When Pd3In in Fmmm is calculated with DFT (PBEsol), the mean density of states in a window of roughly ±0.4 eV centred on E_F is 0.587 states/eV per atom, the Hill shear modulus is 54.42 GPa, the Young's modulus (Voigt–Reuss–Hill average) is 147.8 GPa, the isotropic Poisson ratio (VRH) is 0.358, the longitudinal sound speed in the polycrystalline material is 4.622 km/s and the aggregate shear-wave velocity V_S is 2.175 km/s.
When a neutral Ta vacancy in Be₁₇Ta₂ in R3̄m (periodic cell with 38 atoms) is calculated with r2SCAN meta-GGA, the mean density of states in a window of roughly ±0.4 eV centred on E_F is 0.170 states/eV per atom.
When Ca₃Mg₄Sr in P4/mmm is calculated with OFR2, the mean density of states in a window of roughly ±0.4 eV centred on E_F is 0.845 states/eV per atom.
We ran HSE06 hybrid DFT on a neutral Ag vacancy in AgCu₉ in Cmmm (periodic cell with 50 atoms) and found that its mean density of states in a window of roughly ±0.4 eV centred on E_F is 0.206 states/eV per atom.
We ran WC on Ir substituting for Al in B20 PtAl in P213 (1 in 32) and found that its mean density of states in a window of roughly ±0.4 eV centred on E_F is 0.275 states/eV per atom.
When Zn substituting for Fe in Fe2PtPdSi2 in P4mm (1 in 8) is calculated with r2SCAN meta-GGA, the mean density of states in a window of roughly ±0.4 eV centred on E_F is 0.485 states/eV per atom, the spin polarization near E_F is -46.42 %, the cell spin magnetic moment is 12.73 μB and the maximum local spin moment is 2.576 μB.
When a neutral Ba vacancy (14-fold site) in Ba₅Sb₃ in P6₃/mcm (periodic cell with 32 atoms) is calculated with r2SCAN meta-GGA, the mean density of states in a window of roughly ±0.4 eV centred on E_F is 0.337 states/eV per atom.
When an Y-for-U substitution in Tl₃U in Pm3̄m (substituted fraction x = 1/8) is calculated with r2SCAN+SOC, the mean density of states in a window of roughly ±0.4 eV centred on E_F is 0.610 states/eV per atom, the cell spin magnetic moment is 2.537 μB, the maximum local spin moment is 2.603 μB and the largest single-atom μ_orb (magnitude) is 1.631 μB.
We ran HSE06 hybrid DFT on Al₄C₄RhTi₇ in C2/m (two dopants in close proximity) and found that its mean density of states in a window of roughly ±0.4 eV centred on E_F is 0.283 states/eV per atom.
We ran optB88-vdW on a vanadium-for-Si substitution in SiTa₂ in I4/mcm (substituted fraction x = 1/8) and found that its mean density of states in a window of roughly ±0.4 eV centred on E_F is 0.710 states/eV per atom.
When a neutral Sc-on-Ti antisite in Mg₂S₈ScTi₃ in R3̄m (periodic cell with 28 atoms) is calculated with DFT (PBEsol), the mean density of states in a window of roughly ±0.4 eV centred on E_F is 0.587 states/eV per atom.
We ran HSE06 hybrid DFT on Ge₃Sc in Cmcm and found that its mean density of states in a window of roughly ±0.4 eV centred on E_F is 0.287 states/eV per atom.
We ran HISS on a neutral As vacancy in As₂BiSr₅ in I4/mcm (periodic cell with 32 atoms) and found that its mean density of states in a window of roughly ±0.4 eV centred on E_F is 0.287 states/eV per atom.
When a neutral Au-on-Cu antisite in AuBaCu in P6̄m2 (periodic cell with 24 atoms) is calculated with HSE06 hybrid DFT (remark: doubtful), the mean density of states in a window of roughly ±0.4 eV centred on E_F is 0.328 states/eV per atom.
We ran r2SCAN+D3(BJ) on a K-for-Cs substitution in Br₂Cs₂I₄Ta in C2/m (substituted fraction x = 1/8) and found that its mean density of states in a window of roughly ±0.4 eV centred on E_F is 0.682 states/eV per atom.
When Ga substituting for Si (site 9 of 10) in Sn3GeSi10 in Cm (1 in 50) is calculated with optPBE-vdW, the mean density of states in a window of roughly ±0.4 eV centred on E_F is 0.068 states/eV per atom.